Computed values

SrCa2Ga2 (P4/mbm), neutral v(Sr), 30-atom supercell
functional: r2SCAN
remark: doubtful
near-Fermi-level density of states (DOS, window half-width ≈ 0.4 eV): 0.689 states/eV per atom